| crystal | case | functional | remark | thermodynamic transition level ε(+1/0) relative to the 4H-SiC valence band maximum [eV] |
|---|---|---|---|---|
| C_i near the SiO2/4H-SiC(1-100) interface | at a depth of 5.1 Å in amorphous SiO2 from interface 2, first shell of 1 O + 1 Si for defect charge +2 and 1 O + 2 Si for -2 | HISS | one site in one model; a metastable level in HSE06; includes a wider rearrangement of the stack; the same calculation in HSE06 missed its lab check | 1.63 |